{"compound": "CoCu7(010) surface", "space_group": "P2_1/m, No. 11", "system": "5.0 Å film", "method": "r2SCAN meta-GGA", "remark": "doubtful: the cell isn't fully relaxed", "work function [eV]": 4.41}